Simulation summary

ZnNiMnF₆ (P4₂nm, #102) by r²SCAN+U -> bulk elastic modulus 111 GPa
InGeS (R3̄m, #166) by r²SCAN+rVV10 -> bulk elastic modulus 39 GPa
ScZr2 (Cmcm) by DFT-r2SCAN -> bulk elastic modulus 76 GPa
Be4MoO7 (F-43m) by DFT-r2SCAN -> bulk elastic modulus 209 GPa
NiSiTeO₆ (P312, #149) by r²SCAN+U -> bulk elastic modulus 171 GPa
La₂Sc₃O₇ (C2/m, #12) by DFT-r2SCAN -> bulk elastic modulus 169 GPa
Sn₃Te₂Se (Pnma, #62) by DFT-r2SCAN -> bulk elastic modulus 21 GPa
Nb₂Ge (I4/mmm, #139) by DFT-PBEsol -> bulk elastic modulus 185 GPa
rock-salt CdS (Fm-3m) by DFT-r2SCAN -> bulk elastic modulus 82 GPa; vs lab value: CdS (wurtzite, P63mc): bulk modulus = 62 GPa (298 K)
K₂NaAlGeS₅ (P1, #1) by DFT-r2SCAN -> bulk elastic modulus 10 GPa
LiMg₂SbP (Cmcm, #63) by DFT (LDA) -> bulk elastic modulus 50 GPa
ScMg₉N₂ (R3m, #160) by DFT-r2SCAN -> bulk elastic modulus 56 GPa
NaLa₂Si₂SBr (R3m, #160) by DFT-PBEsol -> bulk elastic modulus 43 GPa
Mg₃GaN (Pm3̄m, #221) by DFT-r2SCAN -> bulk elastic modulus 81 GPa
RbFeF6 (R-3) by r²SCAN+U -> bulk elastic modulus 19 GPa
Mn₃Si (Pm3̄m, #221) by DFT-r2SCAN -> bulk elastic modulus 140 GPa